[HSE06 on r2SCAN+rVV10 geometries] h-BN-like GaN with 18.8% Hf and 6.25% compensating vacancies on the cation sublattice, constrained to be planar, relaxed lattice parameters and positions (zero stress), one Ga36Hf9N48 SQS, no configurational averaging (remark: not checked against measurements): valence-band maximum relative to that of the wurtzite phase, aligned at the anions = -0.59 eV, ΔE_c relative to wurtzite (anion-aligned) = -0.05 eV
[transition-state theory on optB88-vdW//r2SCAN+rVV10] Ru(0001) (clean surface), tricarbonyl(trimethylenemethane)ruthenium adsorbed on a full inhibitor layer of 2,2,6,6-tetramethyl-3,5-heptanedione (enol) (bound by Hthd → C11H19O2* + ½ H2; 1.9 per nm²), less one molecule per cell,, surface cell area 1.57 nm² (remark: not checked against measurements; with estimated vibrations): Arrhenius parameter E_a of molecular desorption at 250 °C = 1.21 eV, log10 of the rate coefficient for molecular desorption in s⁻¹ at 150 °C = 3.7, log10 of the rate coefficient for molecular desorption in s⁻¹ at 250 °C = 6.5, log10 of the rate coefficient for molecular desorption in s⁻¹ at 350 °C = 8.4
[r²SCAN] AlN (aluminum nitride), missing nitrogen atom next to the hydrogen interstitial, lowest formation energy configuration for each q (remark: not checked against measurements): (-/0) CTL above the VBM = 4.15 eV, pressure coefficient of the (0/-1) transition level relative to the valence band maximum = 6 meV/GPa, rate of change with pressure of E_C − E_T for the (0/-1) level = 36 meV/GPa
[HSE06] InGaZnO4 in P2/m, Ga on Zn's site next to interstitial O, Ga and Zn ordered in rows, charge 0, spin 1/2, about C1 symmetry, nucleus: In with 6 O at 2.15 to 2.23 Å, 3.49 Å from the atom with the most spin (remark: this charge is never the stable one): indium-115 quadrupole coupling constant eQV_zz/h = 147 MHz, quadrupole asymmetry parameter = 0.50, net spin within the atom's Voronoi cell = 0.000 electrons
[HSE06 on r2SCAN geometries] amorphous 2:1:3 indium-gallium-zinc oxide, O atom (bonded to 2 In and 1 Zn; 2.83 Å from the defect) at an O vacancy holding one H (charge +1; as H on metal; the missing O was bonded to 2 In and 1 Zn; nearest metals Zn at 1.8 Å, In at 2.0 Å, In at 2.3 Å, In at 3.3 Å and Zn at 3.5 Å) (remark: such values missed their lab check; a learned potential made the glass): nuclear quadrupole coupling constant C_Q of ¹⁷O = 5.63 MHz
[RPBE//r2SCAN+rVV10] Pt(111) with a terrace F density of 0.9 per nm², etch step *PtF3 + *F → PtF4(g) (the Pt is an adatom, and takes F from the terrace), 1.07 nm² supercell (remark: not checked against measurements; its electronic state is in doubt): activation energy = 0.70 eV, reverse activation barrier relative to the adsorbed products = 0.70 eV
[r2SCAN+rVV10] polar orthorhombic (Pca21) Hf0.5Zr0.5O2 with C on 12.5% of the cation sites, stress-free, one quasi-random Hf14Zr14C4O64 cell (remark: not checked against measurements): tr(ε_∞)/3 = 4.57
[HSE06 on r2SCAN geometries] Si (silicon) in Fd-3m, Lomer edge dislocation with an H interstitial, Burgers vector 1/2⟨110⟩, line along ⟨110⟩, glide plane (001), core structure: 5/7 ring, one defect per 15.4 Å of line (remark: the same calculation in r2SCAN missed its lab check; the crystal between the cell's cores is strongly sheared): segregation energy from the bulk (charge state +1) to the dislocation core (charge state 0), Fermi level at mid-gap, sign chosen so that positive means attraction = 0.73 eV, binding energy to the dislocation in charge state +1 (positive = attractive) = 0.62 eV